Simulation summary

formula; symmetry; case; theory; remark; ionization potential (IP) [eV]
CKN; Cc, #9; (010)-oriented surface, 8.7 Å thin film; r2SCAN meta-GGA; -; 6.4
Ca2O4Pt; Pbam, #55; (100)-oriented surface, 11.4 Å thin film; vdW-DF-C09; -; 4.0
AsF6K; C2/m, #12; (010)-oriented surface, 15.4 Å thin film; DFT-LDA; -; 9.8
Mn2O8WZr; Cmmm, #65; (100)-oriented surface, 9.7 Å thin film; HISS; not the ground state; 6.8
Cd2SSe; I-42d, #122; (110)-oriented surface, 8.4 Å thin film; vdW-DF-cx; -; 5.9
Al6AsSb5; C2, #5; (100)-oriented surface, 6.4 Å thin film; HSE06 hybrid DFT; -; 5.5
Cd3PbSe2Te2; Amm2, #38; (010)-oriented surface, 5.0 Å thin film; MS-PBEl; -; 5.1
L-FMg2N; -; (110)-oriented surface, 8.9 Å thin film; r2SCAN meta-GGA; -; 4.2
Bi2SSe2; -; neutral V(Se) (3-fold site) in a sheet, 35-atom supercell; GAM; doubtful; 5.7
2H-CdI2; P-3m1, #164; ultrathin sheet, 4-layer-thick film; LDA+SOC; -; 6.1
PbO2; I4/m; (110) surface, 15.9 Å film; vdW-DF; -; 7.6
GePb4Se5; I4, #79; (110)-oriented surface, 13.4 Å thin film; SOGGA; -; 4.4